DFT results

## a single Cu adatom on Al(111) with Ga in a quarter of its top layer
r²SCAN+rVV10 results
remark: the added element's arrangement is assumed
shortest interatomic distance to Al at the top of the lowest hopping barrier: 2.34 Å
vertical distance above the clean surface's outermost atom at the saddle of the minimum-barrier hop: 1.58 Å
unsigned Hirshfeld spin moment of the adatom in the transition state for the easiest hop: 0.00 μ_B